harmonic transition-state theory on RPBE//rev-vdW-DF2 gives the reaction Ru(C2H5)Cp(CO)2* → Ru(C2H5)(CO)2* + (Cp)* on Ru(0001) (remark: DFT didn't follow the whole path) a log10(k$_{f}$/s⁻¹) at 200 °C of 6.8, a log10(k$_{f}$/s⁻¹) at 300 °C of 7.9, a log10(k$_{f}$/s⁻¹) at 400 °C of 8.7, a log10 of the reverse rate constant in s⁻¹ at 300 °C, per site at unit coverages of -5.8 and a log10 of the reactive uptake coefficient per gas-surface collision at T = 300 °C of -8.7.

DFT (r2SCAN) predicts that Rh$_{Hf}$ in m-hafnium oxide (charge -1, atom: O with 3 Hf at 2.06 to 2.11 Å, 2.8 Å from the defect) has a ground-state partial charge on oxygen from Bader analysis of -1.30 e and a Δq$_{Bader}$(O) relative to the pristine bulk of 0.05 e.

hybrid DFT (HSE06) gives the B$_{Si}$–B$_{Si}$ center in α-quartz silica (charge -1, spin 1/2, about C1 symmetry, nucleus: O with 1 B at 1.43 Å and 1 Si at 1.59 Å, 2.4 Å from the atom with the most spin) a l = 1 component of the spin population in the atom's PAW sphere of 0.027 electrons.

vdW-DF2 gives acetone adsorbed on bare Ir(111) (associative (non-dissociative) adsorption at 0.98 nm⁻²) (remark: the same calculation in r2SCAN+rVV10 missed its lab check) an E$_{ad}$ (negative values indicate attraction to the surface) of -0.50 eV.

r2SCAN with a full core hole gives an O atom (neighbours Zn at 1.89 Å (which has 4 O), In at 2.04 Å (6 O), In at 2.04 Å (5 O)) in amorphous InGaZnO$_{4}$ cooled from the melt at 3 K/ps (no defects, quench #1, broadening = 1 eV, energy calibrated to expt. ZnO peak) (remark: not checked against measurements; a learned potential made the glass) an O K-edge XAS peak cross-section (1st of 4 peaks) of 0.80 Mb, a peak absorption cross section at the oxygen K edge (2nd peak out of 4) of 0.86 Mb, an O K-edge XANES peak cross-section (peak 3 of 4) of 0.74 Mb and an O K-edge absorption cross section at the 4th of 4 peaks of 0.35 Mb.

LAK on r2SCAN geometries predicts that an O atom (bonded to 1 In and 3 Zn; 3.31 Å from the defect) at an O vacancy holding one H (charge -1; as H on metal; the missing O was bonded to 1 In, 1 Ga and 2 Zn; nearest metals Zn at 2.1 Å, In at 2.3 Å, Zn at 2.3 Å, Ga at 2.5 Å and Ga at 3.4 Å) in amorphous In-Ga-Zn oxide (In:Ga:Zn = 1:1:2) (remark: such values missed their lab check; a learned potential made the glass; metals trap two of the electrons, and in HSE06 such forms are almost never as stable as charge +1; includes a lasting rearrangement of the glass) has a C_Q(¹⁷O) of 2.94 MHz.

PBE0-D3(BJ)//ωB97X-D3(BJ) gives the initial complex of RuF5 with SiH2Cl2 on the gas-phase ligand-exchange pathway to RuHF4 + SiHCl2F (spin quartet) (remark: not checked against measurements) a relative enthalpy at 298 K (vs. separated reactants) of -81.3 kJ mol⁻¹.

DFT (r2SCAN) predicts that an O atom (bonded to 1 In and 2 Ga; 2.60 Å from the defect) at an O vacancy holding one H (charge -1; as H on metal; the missing O was bonded to 1 In, 1 Ga and 2 Zn; nearest metals Zn at 1.6 Å, In at 2.0 Å, In at 2.2 Å, Zn at 2.3 Å and Ga at 3.0 Å) in amorphous In-Ga-Zn oxide (In:Ga:Zn = 4:2:3) (remark: not checked against measurements; a learned potential made the glass; it may ionize in a larger cell; metals trap two of the electrons, and in HSE06 such forms are almost never as stable as charge +1; without the cell's charged background, about 0.2 eV higher per unit of positive charge; with the core hole its sign may differ) has an O 1s XPS binding energy shift (initial-state approximation) referenced to the mean of all O sites in the defect-free film of 0.24 eV and an O 1s binding energy shift in the initial-state approximation, relative to the same atom without the defect of -0.17 eV.

r2SCAN+rVV10//rev-vdW-DF2 gives dissociation of adsorbed CF into C* and F* on Mo(110) (remark: the same calculation in rev-vdW-DF2 missed its lab check) an activation energy from the adsorbed reactant of 0.71 eV.

r2SCAN ΔSCF on HSE06 geometries predicts that a Si atom (bonded to 3 N at 1.68 to 1.72 Å and 1 Si at 2.33 Å; 4.0 Å from the defect's centre; 2.3 Å into the amorphous Si3N4 from the interface at the N face (000-1) of GaN) at an N vacancy (charge -1; 5.5 Å into the amorphous Si3N4 from the interface at the Ga face (0001) of GaN) in a stack of Si3N4 on the polar faces of GaN (remark: atoms' shifts narrowly missed their lab check; one small model of the interface; includes a wider rearrangement of the stack; atoms move off their sites; a bond of the stack has broken; the frozen core made Si's shifts 12% too large in test molecules) has a defect-induced shift in the Si 2p binding energy of the same atom of -1.54 eV.

hybrid DFT (HSE06) predicts that Cu$_{i}$ in alpha-alumina in R$\bar{3}$c (charge +2, spin 1/2, about Ci symmetry, nucleus: Al with 6 O at 1.81 to 1.99 Å and 1 Cu at 2.25 Å, 2.25 Å from the atom with the most spin, mean of 2 alike) has an aluminum-27 nuclear quadrupole coupling eQV_zz/h of -1.68 MHz, a η$_{Q}$ of 0.03, a spin-up minus spin-down electron count in the atom's Voronoi cell of -0.003 electrons, a spin-up minus spin-down s occupation in the atom's PAW sphere of -0.001 electrons, a l = 1 component of the spin population in the atom's PAW sphere of -0.001 electrons and a d-orbital spin population in the atom's PAW sphere of -0.001 electrons.

CCSD(T)//ωB97X-D3(BJ) predicts that the gas-phase dissociative ionization e⁻ + SnEtCl2 → SnEtCl⁺ + Cl + 2 e⁻ (remark: not checked against measurements) has an E$_{th}$ (thermochemical, 0 K) of 10.75 eV.

r2SCAN+rVV10 predicts that Zn and Si co-doped wurtzite AlN (16.7% and 16.7% of cation sites, respectively) ((0001)-oriented film at 0% biaxial strain, single Al$_{32}$Zn$_{8}$Si$_{8}$N$_{48}$ special quasirandom structure) has a ρ of 3.803 g/cm³, an ω$_{eff}$,⊥ of the polar phonons (⊥ c) of 639 cm^-1 and an effective polar phonon frequency along c of 603 cm^-1.

r2SCAN+rVV10 gives a polar o-phase (Pca21) ZrO$_{2}$ (011) film with 8 layers of metal ions and vacuum on both sides (polar c axis, 3 O adsorbed as peroxide per 38 Å² cell on each surface) (remark: not checked against measurements) a deviation of the cation interplanar spacing d_7,8 from its bulk value (planes indexed from the surface with positive polarization charge) of -7.3 %.

transition-state theory on rev-vdW-DF2//r2SCAN+rVV10 (no better than guessing on published processes) gives the initial uptake of bis(2,4-dimethylpentadienyl)ruthenium with no inhibitor on bare Ru(0001) compared with β-Si$_{3}$N$_{4}$(0001) terminated by 6.0 OH and 6.0 NH groups per nm² (precursor pressure at the surface 10 Pa) (remark: this method missed its lab check on sticking probabilities; first steps on ideal surfaces, not a film's selectivity; the slab has a lower form; this approach missed its lab check on selectivity; uptake on Ru(0001) may be too high; uptake on hydroxylated Si3N4 may be too low) a lg of the uptake rate on Ru(0001) relative to that on hydroxylated Si$_{3}$N$_{4}$, at 150 °C of 9.7, a lg of the uptake rate on Ru(0001) relative to that on hydroxylated Si$_{3}$N$_{4}$, at 250 °C of 8.2 and a lg of the uptake rate on Ru(0001) relative to that on hydroxylated Si$_{3}$N$_{4}$, at 350 °C of 7.6.

ωB97M-V//ωB97X-D3(BJ) predicts that the gas-phase dissociation Se(NH2)(NEtMe)⁺ → Se(NEtMe) + NH2⁺ (remark: not checked against measurements; the ion is at best metastable) has a 0 K dissociation energy of 6.00 eV.

HSE06-D3(BJ)//r2SCAN+rVV10 gives the reaction O-H* + Ru(PhEt)(Et-chd) → O-Ru(PhEt)(Et-chd·H)* (Ru(PhEt)(Et-chd) = (1-ethyl-1,4-cyclohexadiene)(ethylbenzene)ruthenium) on β-Si$_{3}$N$_{4}$(0001) with 6.0 × 10¹⁴ cm⁻² OH and 6.0 × 10¹⁴ cm⁻² NH (1.50 nm² surface unit cell) (remark: r2SCAN+rVV10 missed its lab check on barriers; a lower path may exist; the slab has a lower form) an activation barrier from the adsorbed state of 1.11 eV and a transition-state energy referenced to the reactants at infinite separation of 0.15 eV.

r2SCAN-D4//ωB97X-D3(BJ) predicts that gaseous TiCl3(StBu) (name: (tert-butanethiolato)trichlorotitanium) (remark: not checked against measurements) has a VIE of 9.17 eV, a vertical EA of 1.86 eV, an electron affinity (adiabatic) of 2.28 eV and a VDE of the anion of 2.52 eV.

rev-vdW-DF2//r2SCAN+rVV10 predicts that the reaction CBr4(g) → CBr3* + Br* (dissociative adsorption; CBr3 goes to the As atom and Br to the Ga atom) at a threefold atom at the trench's edge and the dimer atom that it bears (bare Ga and bare As) on clean GaAs(001)-β2(2×4) (2.55 nm² cell) (remark: not checked against measurements) has an adsorption energy prior to reaction, negative for binding of -0.70 eV and a reaction energy relative to the separated reactants of -2.23 eV.

r2SCAN with HSE06 band edges gives Re on Ge's site in zinc-blende GeSi in F-43m a highest stable defect charge state of 0.00 e and a lower end of the stable charge-state range of -1 e.

DFT (r2SCAN) gives interstitial H near the interface of amorphous SiO2 on amorphous InGaZnO4 (model 2) (0.8 Å into the amorphous InGaZnO4 from interface 2, bonded to 1 O at charge +1, bonded to 1 Ga + 1 In at charge -1, Fermi level at the VBM of amorphous InGaZnO4, against H2 molecules) (remark: one site in one model; not checked against measurements) a ΔE$_{f}$, charge state +1 of -2.49 eV.

PBE0-D3(BJ) on r2SCAN+rVV10 geometries gives the reaction As-As + H2O → As-OH + H-As of one molecule with one As-As bond in As$_{2}$Se$_{3}$ (amorphous) (at one 2.57 Å bond picked for a low transition state and for a low product, with the attacked As bonded to 2 Se and 1 As, and the leaving As to 2 Se and 1 As at angles of 97° and 98° to the bond) (remark: a learned potential made the glass; a higher saddle may lie on the way) a calculated zone-center band gap of the transition-state supercell of 2.53 eV.

ωB97M-V//ωB97X-D3(BJ) gives gaseous WO2F⁺ (cation of: fluorodioxotungsten) a ground state multiplicity M of 1.

RPBE on rescaled r2SCAN geometries gives the W_Cu–F_Cu defect pair in copper in Fm$\bar{3}$m (cell with 108 lattice sites, actual separation 2.07 Å, nominal site separation 2.53 Å, 4 mutual host neighbours) (remark: the same calculation in r2SCAN missed its lab check on indium's pairs in Cu and Ag) a binding energy (positive for attraction) of 0.175 eV.

PBEsol on rescaled r2SCAN geometries predicts that a suspended 1.2 nm diameter [100]-oriented nanowire of AlPt in P2$_{1}$3 (wire stoichiometry Al$_{19}$Pt$_{19}$, 38 atoms in the 1D unit cell) has a N(E$_{F}$) of 0.417 states/(eV atom).

HSE06-D3(BJ) on r2SCAN+rVV10 geometries gives one CO molecule on free-standing monolayer h-BN with a triangular nine-atom hole (six B and three N) whose 9 rim atoms each carry one H (remark: r2SCAN+rVV10 missed its lab check on the few such cases measured; partly strain, at r2SCAN+rVV10's lattice constant) a permeation TS energy (gas-phase reference) of 0.039 eV, a barrier to pass through the sheet from its deepest physisorption well of 0.233 eV and an overall translocation barrier relative to the in-pore binding site of 0.233 eV.

B2GP-PLYP-D3(BJ)//ωB97X-D3(BJ) gives gaseous AlCl3(NHMe2) (name: trichloro(dimethylamine)aluminium) (remark: not checked against measurements) a VIE of 10.75 eV and an adiabatic ionization energy (cation is a weakly bound complex of fragments) of 9.67 eV.

DFT (r2SCAN) predicts that cubic rocksalt (B1) AlN with lithium and vanadium substituting 16.7% and 16.7% of the cations, respectively (stress-free, Al$_{32}$Li$_{8}$V$_{8}$N$_{48}$ SQS supercell, one configuration) (remark: not checked against measurements) has a unit-cell parameter a of 4.071 Å.

DFT (r2SCAN) predicts that Sr and Hf co-doped wurtzite GaN (4.17% and 4.17% of cation sites, respectively) (stress-free, Ga$_{44}$Sr$_{2}$Hf$_{2}$N$_{48}$ SQS supercell, one configuration) (remark: not checked against measurements) has a unit-cell parameter a of 3.234 Å and a unit-cell parameter c of 5.228 Å.

r2SCAN ΔSCF on r2SCAN+rVV10 geometries gives a Si atom (bonded to 3 H and N) of intact adsorbed SiH3(NMe2) on bare, unpassivated (110) RuAl (θ = 1.00 nm⁻²) (remark: its lab check passed, but had no case like this; at best metastable, as a reacted form is lower) a Si 2p3/2 BE (vs. E$_{F}$, one-point calibration to experiment) of 101.23 eV.

HSE06 on r2SCAN+rVV10 geometries predicts that a vacancy of O at the 180° domain wall on (010) in polar orthorhombic (Pca21) Hf0.5Zr0.5O2 (with the tetragonal pattern reversed and the polar layers in register, which is locally Pbca, cations ordered in planes that alternate along c, charge +1, defect at (0.25, 0.25, 0.25) of the non-polar parent's cell, 4-fold O site, one defect per 53 Å² of wall, wall moving with oxygen crossing the cation plane) (remark: not checked against measurements; uncorrected for its images' field, which can attract the wall) has a migration barrier for the domain-wall step through the defect, easier direction of 1.049 eV, an activation energy for the domain wall to step through the defect (harder direction) of 1.091 eV, an overall energy barrier for the domain wall to pass the defect, easier direction of 1.111 eV and an overall barrier to wall passage through the defect, higher-barrier direction of 1.115 eV.

hybrid DFT (HSE06) gives C$_{Se}$ in GeAsSe in Pnna (remark: this charge state isn't settled) a C–Ge nearest-neighbour bond length for charge -2 of 1.90 Å and an off-center displacement of C (charge state -2) of 0.96 Å.